DFT results

crystal; symmetry; method; net magnetic moment [μB per atom]
Sr7LaBi6Br2; #123; r2SCAN+rVV10; 0.00
SnWMo2O8; #12; r²SCAN; 0.00
Cu11CoIn4S16; P-4m2; r2SCAN+rVV10; 0.08
CeHfO4; I41/a; r²SCAN; 0.00
Ti7O8N3; #12; GGA-PBEsol; 0.00
CrVO4-type indium vanadate; -; r2SCAN+U; 0.00
LaY3Rh3PtSbTe3; #186; r2SCAN+rVV10; 0.00
KBeAs; #194; r2SCAN+rVV10; 0.00
Al2O3 (alumina); #148; r²SCAN; 0.00
CaNi8F24; #200; r²SCAN; 0.30
ScSbS3; Pnma; r2SCANh; 0.00
LuHfInN; #186; GGA-PBEsol; 0.00
PbTi2O6; #12; r2SCAN+rVV10; 0.00
ferroelectric sodium nitrite; -; r2SCAN+rVV10; 0.00
KGa5SnP6; R3m; HSE; 0.00
Sc5Si3N; #193; r²SCAN; 0.00